First-principles data

HSE06@PBE predicts that YAl5N6 (P3m1, no. 156) (under biaxial strain of +4.5% in the (11-20) plane) has a computed E_gap of 3.5 eV.

DFT (PBEsol) predicts that Gd2Co7-type La2Ni7 (under biaxial strain of +2% in the (0001) plane) has a near-Fermi-level density of states (DOS, window half-width ≈ 0.4 eV) of 0.943 states/eV per atom, an E_strained − E_unstrained of 7.612 meV per atom and a mean in-plane stress σ∥ (positive = tensile) of 4.332 GPa.

DFT (PBEsol) predicts that InAl3O6 (Cm) (-0.8% biaxial strain in the (001) plane) has an E_strained − E_unstrained of 0.829 meV per atom and a mean in-plane stress σ∥ (positive = tensile) of -1.607 GPa.

DFT (PBE) predicts that LuFeB3C (Pbam, no. 55) has a cell parameter a of 5.699 Å, a lattice constant b of 10.87 Å and a c-axis length of 3.393 Å.

r2SCAN meta-GGA predicts that Y2GaN3 (I4/mmm, no. 139) has a mean atomic volume of 13 A^3/atom.

GLLB-SC gives CdZn3Se4 (P-43m, no. 215) (under biaxial strain of +1.6% in the (001) plane) a hole eff. mass (directional harmonic avg.) of 0.268 m0.

DFT-LDA predicts that ScTlS2 (P63/mmc, no. 194) (under biaxial strain of -1% in the (10-10) plane) has a mean atomic volume of 21 A^3/atom.

r2SCAN meta-GGA predicts that Na2NiAlF7 (Imma, no. 74) (remark: doubtful) has a hole eff. mass (directional harmonic avg.) of 8.117 m0.